Calculated properties

According to harmonic transition-state theory on r²SCAN+rVV10//rev-vdW-DF2, the loss of one F atom from adsorbed BF₂ to the Pt(111) surface, leaving BF* and F* (remark: the same calculation in rev-vdW-DF2 missed its lab check on barriers) has a log10 of the forward rate constant in s⁻¹ at 200 °C of -1.2, a log10 of the forward rate constant in s⁻¹ at 300 °C of 1.1, a log10 of the forward rate constant in s⁻¹ at 400 °C of 2.8 and a common logarithm of the rate constant of the back reaction in s⁻¹ per site, at 300 °C and unit coverages of 10.2. At the harmonic transition-state theory on RPBE//rev-vdW-DF2 level, Ru(CO)₅(a) → Ru(CO)₄(a) + CO(a) on Al-terminated RuAl(100) with 6.2 adsorbed CO per nm² (1.61 nm² of surface per periodic cell) (remark: may be too fast, as any rise to the separated fragments isn't counted; the reactant is unbound in this method, so this means little) shows a log10 of the forward rate constant in s⁻¹ at 200 °C of 13.0, a log10 of the forward rate constant in s⁻¹ at 300 °C of 13.1 and a log10 of the forward rate constant in s⁻¹ at 400 °C of 13.1. According to harmonic transition-state theory on optB88-vdW//rev-vdW-DF2, the dissociation of adsorbed SiHCl₃ into adsorbed SiCl₃ and H on Ni/Si-terminated NiSi(010) (b < a < c setting) (remark: the same calculation in rev-vdW-DF2 missed its lab check on barriers) has a log10 of the forward rate constant in s⁻¹ at 200 °C of 12.5, a log10 of the forward rate constant in s⁻¹ at 300 °C of 12.5, a log10 of the forward rate constant in s⁻¹ at 400 °C of 12.5, a common logarithm of the rate constant of the back reaction in s⁻¹ per site, at 300 °C and unit coverages of 7.1 and a log10 of the reaction probability per incident gas molecule at 300 °C of 0.0. At the harmonic transition-state theory on optB88-vdW//rev-vdW-DF2 level, CH₃CH₂OH(a) → CH₂CH₂OH(a) + H(a) on Ru(0001) precovered with 1.3 hexafluoroacetylacetonato ligands/nm² (1.59 nm² cell, hfac: hexafluoroacetylacetonate) (remark: the same calculation in rev-vdW-DF2 missed its lab check on clean surfaces' barriers) shows a log10 of the forward rate constant in s⁻¹ at 200 °C of 4.3, a log10 of the forward rate constant in s⁻¹ at 300 °C of 5.7, a log10 of the forward rate constant in s⁻¹ at 400 °C of 6.7 and a common logarithm of the rate constant of the back reaction in s⁻¹ per site, at 300 °C and unit coverages of 5.8. According to harmonic transition-state theory on rev-vdW-DF2, the reaction TaCp2N* → TaCpN* + (Cp)* on N-terminated ε-TaN(10-11) (remark: this method missed its lab check on barriers; an adsorbate's ring lies on the surface, and has nearly left its metal) has a log10 of the forward rate constant in s⁻¹ at 200 °C of 10.2, a log10 of the forward rate constant in s⁻¹ at 300 °C of 10.8 and a log10 of the forward rate constant in s⁻¹ at 400 °C of 11.1. According to harmonic transition-state theory on optB88-vdW//rev-vdW-DF2, the splitting of SiH₃OCH₃* into CH₃O* and SiH₃* on the silicon-terminated (021) face of ZrSi₂ (c the shortest axis, b the longest) (remark: the same calculation in rev-vdW-DF2 missed its lab check on barriers) has a log10 of the forward rate constant in s⁻¹ at 200 °C of 11.4, a log10 of the forward rate constant in s⁻¹ at 300 °C of 11.7, a log10 of the forward rate constant in s⁻¹ at 400 °C of 12.0, a common logarithm of the rate constant of the back reaction in s⁻¹ per site, at 300 °C and unit coverages of -0.9 and a log10 of the reaction probability per incident gas molecule at 300 °C of -0.3. According to harmonic transition-state theory on optB88-vdW//rev-vdW-DF2, the reaction Ir(C2H4)2(acac)* → Ir(C2H4)2* + acac* on Ir(111) precovered with 5.6 CO per nm² (1.61 nm² cell, acac: acetylacetonate) (remark: the same calculation in rev-vdW-DF2 missed its lab check on clean surfaces' barriers; DFT didn't follow the whole path; may be too fast, as any rise to the separated fragments isn't counted) has a log10 of the forward rate constant in s⁻¹ at 200 °C of 6.1, a log10 of the forward rate constant in s⁻¹ at 300 °C of 7.3, a log10 of the forward rate constant in s⁻¹ at 400 °C of 8.2 and a log10 of the reactive sticking probability at 300 °C, assuming no blocking by the layer of 0.0. At the harmonic transition-state theory on rev-vdW-DF2 level, the reaction SiH4* + F* → SiH3* + HF* on Si-terminated tetragonal WSi2(112) precovered with 16.9 F per nm² (1.24 nm² cell) (remark: this method missed its lab check on clean surfaces' barriers; the surface itself rearranges; the layer rearranges into a lower form than its reference; the layer has a lower arrangement that the search missed; the layer rearranges into a higher form than its reference, and a lower one may exist; may include a further rebuilding of the surface) shows a log10 of the forward rate constant in s⁻¹ at 200 °C, per site at unit coverages of -13.9, a log10 of the forward rate constant in s⁻¹ at 300 °C, per site at unit coverages of -9.6 and a log10 of the forward rate constant in s⁻¹ at 400 °C, per site at unit coverages of -6.6. According to harmonic transition-state theory on rev-vdW-DF2, the reaction Al(CH3CH(CH2)CH3)(acac)* → Al(CH3CH(CH2)CH3)* + acac* on Al/Cu-terminated η2-CuAl(001) (axes b < c < a) (acac: acetylacetonate) (remark: this method missed its lab check on barriers) has a log10 of the forward rate constant in s⁻¹ at 200 °C of -3.8, a log10 of the forward rate constant in s⁻¹ at 300 °C of -0.5, a log10 of the forward rate constant in s⁻¹ at 400 °C of 1.8 and a common logarithm of the rate constant of the back reaction in s⁻¹ per site, at 300 °C and unit coverages of 7.9. At the harmonic transition-state theory on r²SCAN+rVV10//rev-vdW-DF2 level, the surface reaction CH₃CH(CH₃)O_ads → CH₃CHCH₃_ads + O_ads on Ti₅Si₃(0001), Si/Ti termination (remark: the same calculation in rev-vdW-DF2 missed its lab check on barriers; run without spin, with rev-vdW-DF2's change with spin added; the program warned about an electronic state) shows a log10 of the forward rate constant in s⁻¹ at 200 °C of 6.0, a log10 of the forward rate constant in s⁻¹ at 300 °C of 7.4 and a log10 of the forward rate constant in s⁻¹ at 400 °C of 8.4. According to harmonic transition-state theory on r²SCAN+rVV10//rev-vdW-DF2, the reaction H2* → 2 H* on Ni-terminated δ-Ni2Si(100) (axes b < a < c) precovered with 13.4 Si per nm² (1.05 nm² of surface per periodic cell) (remark: the same calculation in rev-vdW-DF2 missed its lab check on clean surfaces' barriers) has a log10 of the forward rate constant in s⁻¹ at 200 °C of 4.0, a log10 of the forward rate constant in s⁻¹ at 300 °C of 5.0, a log10 of the forward rate constant in s⁻¹ at 400 °C of 5.7 and a log10 of the reaction probability per incident gas molecule at 300 °C of -6.5. According to harmonic transition-state theory on RPBE//rev-vdW-DF2, SiHCl₃* → SiHCl₂* + Cl* on I-precovered, Si-terminated Mo₃Si(110) (5.9 I/nm²) (1.35 nm² of surface per periodic cell) (remark: the layer rearranges into a higher form than its reference, and a lower one may exist; only an estimate, as no saddle converged; the reactant is unbound in this method, so this means little) has a log10 of the forward rate constant in s⁻¹ at 200 °C of -23.5, a log10 of the forward rate constant in s⁻¹ at 300 °C of -17.5 and a log10 of the forward rate constant in s⁻¹ at 400 °C of -13.2. According to harmonic transition-state theory on optB88-vdW//rev-vdW-DF2, the reaction MoCp2Cl2* + O* → MoCpCl2* + cyclo[CH(O)CHCHCHCH]* on Mo(110) precovered with 9.1 O per nm² (1.75 nm² of surface per periodic cell) (remark: the same calculation in rev-vdW-DF2 missed its lab check on clean surfaces' barriers; the barrier may be far too high, as the path may not begin at the reactant's lowest pose; only an estimate, as no saddle converged; may be too fast, as any rise to the separated fragments isn't counted) has a log10 of the forward rate constant in s⁻¹ at 200 °C, per site at unit coverages of 2.0, a log10 of the forward rate constant in s⁻¹ at 300 °C, per site at unit coverages of 3.8 and a log10 of the forward rate constant in s⁻¹ at 400 °C, per site at unit coverages of 5.2. At the harmonic transition-state theory on rev-vdW-DF2 level, the decomposition of adsorbed Mo(NH)I to adsorbed MoI and NH over the Mo/N-terminated (001) surface of β-Mo₂N (remark: this method missed its lab check on barriers; the program warned about an electronic state; a lower path, on which other bonds change too, may exist) shows a log10 of the forward rate constant in s⁻¹ at 200 °C of -0.8, a log10 of the forward rate constant in s⁻¹ at 300 °C of 1.5 and a log10 of the forward rate constant in s⁻¹ at 400 °C of 3.1. At the harmonic transition-state theory on r²SCAN+rVV10//rev-vdW-DF2 level, the reaction CH3CH(CH3)NCCH3* → CH3C(CH3)NCCH3* + H* on Al-terminated NiAl(100) (remark: the same calculation in rev-vdW-DF2 missed its lab check on barriers) shows a log10 of the forward rate constant in s⁻¹ at 200 °C of 4.1, a log10 of the forward rate constant in s⁻¹ at 300 °C of 5.6, a log10 of the forward rate constant in s⁻¹ at 400 °C of 6.7 and a common logarithm of the rate constant of the back reaction in s⁻¹ per site, at 300 °C and unit coverages of 8.1. At the harmonic transition-state theory on r²SCAN+rVV10//rev-vdW-DF2 level, Cl loss from adsorbed AlCl₃ to give AlCl₂* and Cl* on the Al/Ir termination of IrAl(110) after preadsorption of 2.9 PF₃/nm² (1.02 nm² of surface per periodic cell) (remark: the same calculation in rev-vdW-DF2 missed its lab check on clean surfaces' barriers; may be too fast, as any rise to the separated fragments isn't counted) shows a log10 of the forward rate constant in s⁻¹ at 200 °C of 9.0, a log10 of the forward rate constant in s⁻¹ at 300 °C of 9.7, a log10 of the forward rate constant in s⁻¹ at 400 °C of 10.2 and a log10 of the reactive sticking probability at 300 °C, assuming no blocking by the layer of 0.0.